Computed values

r2SCAN+rVV10 run on Nb3As4 (space group C2/m) finished: energy of formation = -0.7 eV/atom
DFT-HSE06 run on GaGe2As (space group R3m) finished: computed band gap = 0.9 eV